{"compound": "bare cubic TaN(100), distorted", "system": "surface Ta atom (bonded to 5 N, and to O of the adsorbate; 0.5 Å below the adsorbate-free surface's top heavy atom) beside reacted SOCl2 (split into OS (on Ta) and 2 × Cl (on Ta)), coverage 0.65 per nm²", "method": "r2SCAN ΔSCF on r2SCAN+rVV10 geometries", "remark": "its lab check passed, but had no case like this; the thin slab distorts; the surface is metastable, as it has a lower form; the slab is probably too thin, so it may be 0.4 eV off; its calibration, in a metal, may not carry over; other products may be lower", "Ta 4f7/2 core-level binding energy relative to EF (calibrated against one experimental peak) [eV]": 24.12}
{"compound": "clean Ta(110) surface", "system": "surface Ta atom (bonded to H and 10 Ta, and to C of the adsorbate; level with the adsorbate-free surface's top heavy atom; one of 3 alike) beside the adsorbed product of the step AlMe2* → AlMe* + Me* (earlier: AlMe3 monomer dissociates at its bond to Me), at a coverage of 0.81/nm²", "method": "RPBE ΔSCF on r2SCAN+rVV10 geometries", "remark": "its lab check passed, but had no case like this; the product may have lower forms", "Ta 4f7/2 core-level binding energy relative to EF (calibrated against one experimental peak) [eV]": 22.00, "ΔEB(Ta 4f7/2) relative to the substrate line [eV]": 0.44}